Simulation summary

Calculations on YNi2Al2 (P4/nmm) with r2SCAN yield an unscreened free-carrier plasma energy ħω_p of 4.84 eV, a lowest unscreened intraband plasma energy over electric-field directions of 3.56 eV, a lowest volume plasmon energy Ep of 15.25 eV, a plasmonic quality factor −ε1/ε2 at 633 nm of 0.51, a solar-weighted absorptance of an optically thick sample of 35 % and a T_vis of a 10 nm film of 34 %.
With HSE06, we obtain for orthorhombic CsCaI3 (Pnma) a calculated band gap Eg of 5.12 eV.